{"formula": "antipolar orthorhombic (Pbca) Hf0.5Zr0.5O2 with Si on 6.25% of the cation sites", "case": "clamped to the polar phase's (001) plane at +1% biaxial strain, in its own lowest orientation, one quasi-random Hf15Zr15Si2O64 cell", "xc": "r2SCAN+rVV10", "remark": "not checked against measurements", "relative phase energy with the monoclinic film taken as zero [meV per formula unit]": 76.3}
{"formula": "tetragonal (P42/nmc) ZrO2 with Si on 6.25% of the cation sites", "case": "clamped to the polar phase's (001) plane at +2% biaxial strain, in its own lowest orientation, one quasi-random Zr30Si2O64 cell", "xc": "r2SCAN meta-GGA", "remark": "the same calculation in r2SCAN+rVV10 missed its lab check; the tetragonal cell is distorted, and is tetragonal only on average", "relative phase energy with the monoclinic film taken as zero [meV per formula unit]": 30.1}